Calculated properties

| Formula | Symmetry | Case | Theory | Remark | Result |
|---|---|---|---|---|---|
| monoclinic HfO2 | P21/c | Ca on Hf's site next to Si on Hf's site, charge -2, C1 symmetry, local vibrational mode: the highest of 2, mainly a stretch of O-Si | DFT-r2SCAN | the structure may be metastable in r2SCAN | fractional contribution to the kinetic energy of the mode from one oxygen atom located 1.62 Å from the defect silicon 0.75; mode kinetic energy fraction on the defect Si 0.18; fractional contribution to the kinetic energy of the mode from one oxygen atom located 1.67 Å from the defect silicon 0.02 |
| Ag1 Ge1 Li2 | R-3m | r²SCAN geometry | HSE06 + Boltzmann transport with a constant mean free path | the same calculation in r2SCAN missed its lab check; so anisotropic that a polycrystal's value can lie far from the mean | weak-field ordinary Hall coefficient at 295 K with the magnetic field along the a axis 4.09 ×10⁻¹⁰ m³/C; ordinary weak-field Hall coefficient at 295 K with the field along the c axis (negative for electron-like carriers) 3.96 ×10⁻¹⁰ m³/C; direction-averaged initial slope dρ_H/dB of the ordinary Hall resistivity at 295 K (negative if electron-like) 4.05 ×10⁻¹⁰ m³/C |